Computed values

compound & space group & system & functional & principal component of A(¹⁴N) with the smallest absolute value [MHz] & intermediate-magnitude principal value of the ¹⁴N hyperfine tensor [MHz] & principal ¹⁴N hyperfine coupling constant of largest magnitude [MHz] & core spin-polarisation contribution to the ¹⁴N Fermi contact term [MHz] \\
\hline
wurtzite AlN & P63mc & Li on Al's site next to Sc on Al's site, charge 0, spin 1, about Cs symmetry, nucleus: N with 3 Al at 1.88 to 1.91 Å and 1 Li at 2.16 Å, with the most spin, mean of 2 alike & HSE06 hybrid DFT & -6.71 & -7.03 & 44.3 & -16.9 \\